Calculated properties

[HSE06 + spin-orbit coupling] Cu2HgSnTeSe3 in Cm: hole effective mass along the heaviest direction = 1.2 m_0, hole DOS mass m_dh = 0.48 m_0, effective density of states in the valence band at 300 K = 8.3e+18 per cm³
[r2SCAN+rVV10] C12H10Cl2CuN2O5 in P-1: nearest-neighbour bond length d(H–O) = 0.97 Å, nearest-neighbour bond length d(H–C) = 1.08 Å, nearest-neighbour bond length d(C–O) = 1.22 Å, nearest-neighbour bond length d(N–C) = 1.33 Å, C–C nearest-neighbor distance = 1.38 Å, nearest-neighbour bond length d(N–Cu) = 2.01 Å
[r2SCAN+rVV10] Li2CdI4 in I-4: E_f = -1.07 eV atom⁻¹
[DFT-r2SCAN] Cs2Rb3TlF6 in C2/m: number of electrons in occupied 5p states per Cs atom = 5.9, band center ε_5p − E_VBM of occupied Cs states = -6.14 eV, number of electrons in occupied 4p states per Rb atom = 6.0, band center ε_4p − E_VBM of occupied Rb states = -8.45 eV, number of electrons in occupied 6s states per Tl atom = 1.8, band center ε_6s − E_VBM of occupied Tl states = -2.56 eV